DFT results

formula & space group & functional & computed E$_g$^dir − E$_g$ (optimally tuned hybrid) [eV] \\
\hline
Na$_2$As$_2$SeS$_3$ & P1 & an optimally tuned hybrid (PBE-based, with a spin-orbit correction) & 0.02 \\
CsCuO & Cmcm & an optimally tuned hybrid (PBE-based, with a spin-orbit correction) & 0.02 \\
K$_2$Pb$_2$O$_3$ & I2$_1$3 & an optimally tuned hybrid (PBE-based, with a spin-orbit correction) & 0.02 \\
cubic double perovskite Sr$_2$AlSbO$_6$ & - & an optimally tuned hybrid (PBE-based, with a spin-orbit correction) & 0.00 \\
NbO$_2$Br & Ama2 & an optimally tuned hybrid (PBE-based, with a spin-orbit correction) & 0.03 \\
Ba$_2$CaNbO$_5$(OH) & Cm & an optimally tuned hybrid (PBE-based, with a spin-orbit correction) & 0.00 \\
CsInSBr2 & Pnma & an optimally tuned hybrid (PBE-based, with a spin-orbit correction) & 0.00 \\
PbLuCuSe$_2$S & Cmcm & an optimally tuned hybrid (PBE-based, with a spin-orbit correction) & 0.32 \\